Simulation summary

Calculations on the gas-phase protolysis Cu(acac)2 + CH3OH → Cu(CH3O)(acac) + Hacac (Hacac: acetylacetone (enol), acac: acetylacetonate) with ωB97X-D3(BJ) yield an entropy of reaction at 298 K and 1 bar of 44.6 J/(mol K) and a zero-point vibrational energy contribution to the heat of reaction of -0.4 kJ/mol.
Calculations on the homogeneous gas reaction in which RhCl(CO)<sub>2</sub> oxidatively adds CH<sub>4</sub> to afford RhH(CH<sub>3</sub>)Cl(CO)<sub>2</sub> with ωB97X-D3(BJ) yield an entropy of reaction at 298 K and 1 bar of -132.0 J/(mol K) and a zero-point vibrational energy contribution to the heat of reaction of 0.2 kJ/mol.
Calculations on the gas-phase abstraction Ru(dmpd)2 + H → Ru(CH3C(CH2)CHC(CH2)CH2)(dmpd) + H2 (dmpd: 2,4-dimethylpentadienyl) with ωB97X-D3(BJ) yield an entropy of reaction at 298 K and 1 bar of 33.7 J/(mol K) and a zero-point vibrational energy contribution to the heat of reaction of -9.9 kJ/mol.
With ωB97X-D3(BJ), we obtain for the gas-phase silylation reaction RuCl4 + Si2H6 → Ru(SiH3)Cl3 + SiH3Cl (remark: a ground state's spin is unsure; a species has a lower, rearranged form) an entropy of reaction at 298 K and 1 bar of 24.2 J/(mol K) and a zero-point vibrational energy contribution to the heat of reaction of 4.6 kJ/mol.
With ωB97X-D3(BJ), we obtain for the gas-phase reaction Hf(CH3)2Cp2 + cyclo[CH2SiH2CH2SiH2] → Hf(CH2SiH2CH2SiH2(cyclo[CHCHCHCHCH]))(CH3)2Cp (second reactant: a molecular model of a carbosilane ring of two Si; surface modeled: a low-k organosilicate) an entropy of reaction at 298 K and 1 bar of -146.9 J/(mol K) and a zero-point vibrational energy contribution to the heat of reaction of -3.9 kJ/mol.
Calculations on the gas-phase ligand exchange Ti(N(CH3)2)4 + AlCl3 → Ti(N(CH3)2)3Cl + Al(N(CH3)2)Cl2 with ωB97X-D3(BJ) yield an entropy of reaction at 298 K and 1 bar of 1.1 J/(mol K) and a zero-point vibrational energy contribution to the heat of reaction of 5.4 kJ/mol.
Calculations on the gas-phase insertion SiBr4 + SiH2 → SiH2BrSiBr3 with ωB97X-D3(BJ) yield an entropy of reaction at 298 K and 1 bar of -138.0 J/(mol K) and a zero-point vibrational energy contribution to the heat of reaction of 16.4 kJ/mol.
With ωB97X-D3(BJ), we obtain for the gas-phase oxidative addition RhCp(CO) + H2 → RhH2Cp(CO) an entropy of reaction at 298 K and 1 bar of -131.0 J/(mol K) and a zero-point vibrational energy contribution to the heat of reaction of 20.9 kJ/mol.
With ωB97X-D3(BJ), we obtain for the gas-phase reaction Mo(cyclo[CH2CHCHCHCHCHCH])(CO)2 + SiF(OH)(OSiH3)2 → MoH(cyclo[CH2CHCHCHCHCHCH])(OSiF(OSiH3)2)(CO)2 (second reactant: a molecular model of a silanol beside a fluoride; surface modeled: silica) (remark: a species has a lower, rearranged form) an entropy of reaction at 298 K and 1 bar of -217.9 J/(mol K) and a zero-point vibrational energy contribution to the heat of reaction of 0.2 kJ/mol.
With ωB97X-D3(BJ), we obtain for the reaction BBr<sub>3</sub>(g) + SiH<sub>4</sub>(g) → BBr<sub>2</sub>SiH<sub>3</sub>(g) + HBr(g) an entropy of reaction at 298 K and 1 bar of 35.4 J/(mol K) and a zero-point vibrational energy contribution to the heat of reaction of -2.9 kJ/mol.
With ωB97X-D3(BJ), we obtain for the gas-phase ligand exchange SiH3N(CH3)2 + Al(CH3)3 → SiH3CH3 + Al(N(CH3)2)(CH3)2 an entropy of reaction at 298 K and 1 bar of -25.0 J/(mol K) and a zero-point vibrational energy contribution to the heat of reaction of 3.9 kJ/mol.
Calculations on the gas-phase ligand exchange Ru(C2H5)Cp(CO)2 + AlCl3 → Ru(C2H5)Cl(CO)2 + AlCpCl2 with ωB97X-D3(BJ) yield an entropy of reaction at 298 K and 1 bar of 33.6 J/(mol K) and a zero-point vibrational energy contribution to the heat of reaction of -2.7 kJ/mol.
With ωB97X-D3(BJ), we obtain for the gas-phase protolysis BCl3 + N2H4 → BCl2NHNH2 + HCl an entropy of reaction at 298 K and 1 bar of -8.8 J/(mol K) and a zero-point vibrational energy contribution to the heat of reaction of -7.4 kJ/mol.
With ωB97X-D3(BJ), we obtain for the gas-phase silylation Rh(hfac)(CO)2 + SiH4 → Rh(SiH3)(CO)2 + Hhfac (Hhfac: hexafluoroacetylacetone (enol), hfac: hexafluoroacetylacetonate) an entropy of reaction at 298 K and 1 bar of 64.5 J/(mol K) and a zero-point vibrational energy contribution to the heat of reaction of 7.5 kJ/mol.
With ωB97X-D3(BJ), we obtain for the homogeneous gas reaction in which Ru(CO)<sub>4</sub> oxidatively adds CH<sub>3</sub>OH to afford RuH(CH<sub>3</sub>O)(CO)<sub>4</sub> an entropy of reaction at 298 K and 1 bar of -167.7 J/(mol K) and a zero-point vibrational energy contribution to the heat of reaction of -1.6 kJ/mol.
Calculations on the gas-phase reaction CH3CH2SH + Si(CH3)(OSiH3)3 → CH4 + Si(OSiH3)3(SCH2CH3) (second reactant: a molecular model of a methyl; surface modeled: a low-k organosilicate) with ωB97X-D3(BJ) yield an entropy of reaction at 298 K and 1 bar of -36.7 J/(mol K) and a zero-point vibrational energy contribution to the heat of reaction of 3.2 kJ/mol.